ordered WTe1.25Se0.75 in Cm / optB88-vdW (remark: doubtful: it includes the strain energy of another functional's geometry) / ΔE_mix vs. P63/mmc WSe2 and P63/mmc WTe2: 19.26 meV per atom